Calculated properties

1. orthorhombic titanium oxysulfate in No. 62: r2SCAN ΔE_f -2.20 eV atom⁻¹ [experiment: TiO(SO4) (phase not stated): formation enthalpy -1637 kJ/mol (298 K)]
2. trigonal Sn2ZnCo in No. 164: PBEsol net magnetic moment μ 0.00 μB per atom